Computed values

formula, space group, system, method, result
monoclinic ordered Sn0.25Ge0.75Se, #6, uniaxial strain ε = -1% along [100], rev-vdW-DF2, largest Sn–ligand distance in the first coordination shell 2.807 angstrom; strain averaged over the two transverse directions 0.309 %
orthorhombic CoAuSn8 intermetallic, #21, uniaxial strain ε = -2% along [100], DFT-PBEsol, largest Sn–ligand distance in the first coordination shell 3.216 angstrom; strain averaged over the two transverse directions 0.594 %
monoclinic ordered Sn0.25Ge0.25Si0.5O2, #10, uniaxial strain ε = +1% along [010], DFT-PBE, largest Sn–ligand distance in the first coordination shell 2.102 angstrom; strain averaged over the two transverse directions -0.319 %
monoclinic ordered Sn0.25Si0.75O2, #12, pressurized to 3 GPa, DFT-PBEsol, largest Sn–ligand distance in the first coordination shell 2.029 angstrom; ΔV/V -1.119 %
monoclinic ordered Sn1.5Ge0.5SiN4, #6, under biaxial strain of +0.5% in the (100) plane, DFT-PBE, largest Sn–ligand distance in the first coordination shell 2.132 angstrom; out-of-plane strain ε⊥ for the (100) orientation -0.456 %
orthorhombic PtSn4 intermetallic, #68, under biaxial strain of -1% in the (001) plane, DFT-PBEsol, largest Sn–ligand distance in the first coordination shell 2.994 angstrom; out-of-plane strain ε⊥ for the (001) orientation 0.697 %
Ni3Cu3Sn2, Amm2, -1.5% biaxial strain in the (001) plane, DFT-PBE, largest Sn–ligand distance in the first coordination shell 2.770 angstrom; out-of-plane strain ε⊥ for the (001) orientation 1.726 %
orthorhombic ordered Au3Sn0.5Ge0.5, #25, -, DFT-PBEsol, largest Sn–ligand distance in the first coordination shell 2.967 angstrom